Task: estimate the HSEsol+SOC result for IrRhZnAl (F-43m).
Answer: lowest optical phonon frequency at Γ (imaginary shown as negative) 192.1 cm⁻¹